Computed values

We ran HSE06 on Zn(NH3)CO3 [Pna2_1] and found that its computed lowest direct bandgap is 5.80 eV and its computed band gap including spin-orbit coupling is 5.80 eV.
When KLaPdO3 [C2/m] is calculated with HSE06, the computed lowest direct bandgap is 2.56 eV and the computed band gap including spin-orbit coupling is 2.18 eV.
We ran HSE06 on Y2Cr2O7 [I4_1/a] and found that its computed lowest direct bandgap is 2.26 eV.
When Sr(HF2)F [P2_1/c] is calculated with HSE06, the computed lowest direct bandgap is 8.93 eV and the computed band gap including spin-orbit coupling is 8.92 eV.